Calculated properties

## NaPt2Se3 (R-3m)
r²SCAN+rVV10 results
density: 8.01 g/cm³
energy above competing phases: 11 meV/atom
cohesive energy: 4.21 eV/atom